DFT results

We ran GGA-PBEsol on cubic CoFe (space group Pm-3m) (sheared along [1-11] on (110), cell otherwise free to relax) and found that its distance between the Co-Co neighbours that the load stretches most (at 0% shear strain) is 2.802 Å, its distance between the Co-Co neighbours that the load stretches most (at 1.4% shear strain) is 2.822 Å, its distance between the Co-Co neighbours that the load stretches most (at 3.5% shear strain) is 2.854 Å, its distance between the Co-Co neighbours that the load stretches most (at 7% shear strain) is 2.912 Å, its distance between the Co-Co neighbours that the load stretches most (at 10.5% shear strain) is 2.975 Å and its distance between the Co-Co neighbours that the load stretches most (at 14% shear strain) is 3.043 Å.
We ran GGA-PBEsol on Co (space group P63/mmc) (in uniaxial strain normal to (11-20), lateral lattice held) (remark: past the first instability in PBEsol) and found that its distance between the Co-Co neighbours that the load stretches most (at 60% tensile strain) is 3.932 Å.